{"compound": "InGa2BSb4", "space_group": "Pm, monoclinic", "method": "r2SCAN", "minimum distance from In to its nearest neighbors [Å]": 2.722, "longest In–X distance (X = first-shell neighbor) [Å]": 2.799}
{"compound": "Sc3CuRh2Ga3", "space_group": "P-62m, hexagonal", "method": "PET-OMAD-S (machine-learned potential)", "Voigt–Reuss–Hill shear modulus [GPa]": 31.33, "polycrystalline Young's modulus (Hill) [GPa]": 85.79, "C11 [GPa]": 163.7, "C12 [GPa]": 85.23, "C13 [GPa]": 104.4, "C33 [GPa]": 104.8}
{"compound": "SrAgSi3", "space_group": "I4mm, tetragonal", "system": "+2.4% biaxial strain in the (110) plane", "method": "r2SCAN+D3(BJ)", "DOS near EF (about ±0.2 eV) [states/eV per atom]": 0.213, "elastic strain energy [meV atom⁻¹]": 8.550, "average of the two in-plane principal stresses (tension taken as positive) [GPa]": 2.894}
{"compound": "Ge6SSe3Te2", "space_group": "Pmm2, orthorhombic", "method": "r2SCAN", "crystallographic density Dx [g cm⁻³]": 5.400, "mean nearest-neighbour (NN) spacing [Å]": 2.629, "unit-cell edge length a [Å]": 3.940, "b-axis lattice constant [Å]": 5.780, "mean bond length between the Ge site and its 6 nearest neighbours [Å]": 2.933}
{"compound": "TiZn", "space_group": "P4/mmm, tetragonal", "method": "HSE06", "cell volume per atom [Å3/atom]": 15.6}
{"compound": "Rb3LaBr6", "space_group": "C2/m, monoclinic", "method": "r2SCAN", "d_avg (Br site to first-shell neighbours) [Å]": 2.944}
{"compound": "Ti2PdNi3Al2", "space_group": "P-4m2, tetragonal", "method": "r2SCAN", "unit-cell edge length a [Å]": 4.198, "unit-cell edge length c [Å]": 5.969, "crystallographic density Dx [g cm⁻³]": 6.821, "mean nearest-neighbour (NN) spacing [Å]": 2.552, "minimum distance from Pd to its nearest neighbors [Å]": 2.595, "longest Pd–X distance (X = first-shell neighbor) [Å]": 2.624}
{"compound": "SnSTe", "space_group": "R-3m, rhombohedral", "method": "rev-vdW-DF2", "calculated E_gap [eV]": 0.00}